Compound; Space group; Case; experiment; Method; Result
lutetium lanthanum ruthenium silicide (LuLaRu₆Si₄); P6/mmm; -; -; PET-OMAD-S (machine-learned potential); lowest Γ-point phonon frequency excluding acoustic modes (imaginary reported as negative) -102.1 cm-1
Ni-In-Au-Sn compound NiIn₄AuSn₄; C2; -; -; PET-OMat-S (machine-learned potential); lowest Γ-point phonon frequency excluding acoustic modes (imaginary reported as negative) 39.52 cm-1
CsPbF3; Pm-3m; on the lattice of CsCaF3; -; DFT-PBEsol; lowest Γ-point phonon frequency excluding acoustic modes (imaginary reported as negative) -157.8 cm-1
As₂Se₃; C2/m; -; -; revPBE+D3(BJ); lowest Γ-point phonon frequency excluding acoustic modes (imaginary reported as negative) 61.96 cm-1
CaFCl; P6₃/mmc; -; CaFCl (phase not stated): refractive index = 1.668 (at 589 nm, middle principal value); DFT (r2SCAN); "lowest Γ-point phonon frequency excluding acoustic modes (imaginary reported as negative) 82.88 cm-1; average electronic part of the relative permittivity 2.793; long-wavelength index of refraction (isotropic average) 1.671; birefringence n_∥ − n_⊥ relative to the optic axis -0.016"
B3NP2; Imm2; -; -; GFN1-xTB (tight binding); lowest Γ-point phonon frequency excluding acoustic modes (imaginary reported as negative) 265.9 cm-1
Ga₃PAsSb; P3m1; -; -; PET-OMAD-S (machine-learned potential); lowest Γ-point phonon frequency excluding acoustic modes (imaginary reported as negative) 46.57 cm-1
HgZn₂S₂Te; P3m1; -; -; Stillinger-Weber (force field); lowest Γ-point phonon frequency excluding acoustic modes (imaginary reported as negative) 50.36 cm-1
rock-salt TiN; Fm-3m; uniaxial strain ε = -1.5% along [001]; -; DFT-PBEsol; lowest Γ-point phonon frequency excluding acoustic modes (imaginary reported as negative) 526.1 cm-1
silver chromium sulfide (AgCrS₂); R3m; -; -; PET-OMat-S (machine-learned potential); lowest Γ-point phonon frequency excluding acoustic modes (imaginary reported as negative) 28.43 cm-1
Lu2FeCoC2; Pmmm; -; -; DFT-PBEsol; lowest Γ-point phonon frequency excluding acoustic modes (imaginary reported as negative) 100.1 cm-1
TiS2; -; sheet; -; DFT-PBE; lowest Γ-point phonon frequency excluding acoustic modes (imaginary reported as negative) 128.7 cm-1
molybdenum sulfide (MoS₂); -; sheet, uniaxially strained by +0.5% along a shortest lattice vector; -; DFT-PBE; lowest Γ-point phonon frequency excluding acoustic modes (imaginary reported as negative) 275.6 cm-1
Cd₆Se₅Te; R3; -; -; MACE-MPA-0 (machine-learned potential); lowest Γ-point phonon frequency excluding acoustic modes (imaginary reported as negative) 34.46 cm-1
Ni-Ag-Cu-Sn compound Ni₄AgCuSn₂; R-3m; -; -; PET-OMat-S (machine-learned potential); lowest Γ-point phonon frequency excluding acoustic modes (imaginary reported as negative) 69.78 cm-1
strontium tin sulfide (SrSnS₂); Pmm2; -; -; MACE-MPA-0 (machine-learned potential); lowest Γ-point phonon frequency excluding acoustic modes (imaginary reported as negative) -96.83 cm-1